r2SCAN+rVV10 gives scheelite-type AgIO4 a net magnetization of 0.0 μB per atom.
r2SCAN predicts that NaEuBO3 in No. 12 has a net magnetization of 1.2 μB per atom.
r2SCAN gives YbAcBe2Si2 in No. 194 a net magnetization of 0.0 μB per atom.
r2SCAN predicts that KCr3S5 in C2/m (remark: the magnetic order is undecided) has a net magnetization of 0.3 μB per atom.
HSE06+D3 gives FrAlHBr3 in No. 19 a net magnetization of 0.0 μB per atom.
r2SCAN predicts that perovskite CdVO3 in Pnma (remark: the magnetic order is undecided) has a net magnetization of 0.2 μB per atom.
r2SCAN+rVV10 gives InVI3 in R-3 (remark: the magnetic order is undecided) a net magnetization of 0.6 μB per atom.
r2SCAN predicts that Nb2Tc in No. 139 has a net magnetization of 0.0 μB per atom.
PBE predicts that OsGe2 in No. 225 has a net magnetization of 0.0 μB per atom.
r2SCAN+rVV10 gives TlFeSe2 in No. 43 a net magnetization of 0.0 μB per atom.
PBE predicts that Y3Si2C2 in Cmmm has a net magnetization of 0.0 μB per atom.
PBE gives CsLaIrO6 in No. 216 a net magnetization of 0.0 μB per atom.
PBE predicts that Sr3Au3Sb4 in No. 220 has a net magnetization of 0.0 μB per atom.
r2SCAN gives Li3AgB2 in No. 156 a net magnetization of 0.0 μB per atom.
r2SCAN+U predicts that K4Ni3Mn5O18 in P1 (remark: the magnetic order is undecided) has a net magnetization of 0.1 μB per atom.
r2SCAN predicts that Li3BaMg in No. 8 has a net magnetization of 0.1 μB per atom.
r2SCAN predicts that AcBeSi in P63/mmc has a net magnetization of 0.2 μB per atom.
r2SCAN predicts that Ir2Zn2In in No. 139 has a net magnetization of 0.0 μB per atom.
r2SCAN predicts that Mn2O2F in No. 74 has a net magnetization of 0.2 μB per atom.
PBEsol predicts that LaHf3N5 in Cm has a net magnetization of 0.0 μB per atom.
r2SCAN predicts that Li2Mg5Ni3O10 in P-1 (remark: the magnetic order is undecided) has a net magnetization of 0.2 μB per atom.
r2SCAN+rVV10 gives LiTaOCl4 in C2/m a net magnetization of 0.0 μB per atom.
r2SCAN predicts that Cu3Mo2O8(OH)2 in No. 2 has a net magnetization of 0.0 μB per atom.
r2SCAN predicts that YRu2B2 in I4/mmm has a net magnetization of 0.0 μB per atom.